## BiAlTe3 (P21/m)
r²SCAN results
hole effective mass (harmonic mean over directions): 0.636 m_e

## HfSn$_3$S$_5$Se$_3$ (Pm), 2D sheet, layer number N = 1
r²SCAN+rVV10+SOC results
hole effective mass (harmonic mean over directions): 0.331 m_e

## AgCrP$_2$S$_6$ (P2/c), 2D sheet, layer number N = 1
rVV10 results
remark: not the ground state; doubtful
hole effective mass (harmonic mean over directions): 1.853 m_e

## NaSbS2 (C2/m)
PBEsol+D3 results
remark: doubtful
hole effective mass (harmonic mean over directions): 0.755 m_e